Simulation summary

| Formula | Space group | System | Method | Formation energy of interstitial H⁺ with the Fermi level at the valence band maximum (H2 gas reference) [eV] |
|---|---|---|---|---|
| Ga4SiO8 | C2/m | interstitial H | r2SCAN, against HSE06's band edges | -1.72 |
| orthorhombic calcium titanium oxide | - | interstitial H (H_i) | r2SCAN, against HSE06's band edges | -1.76 |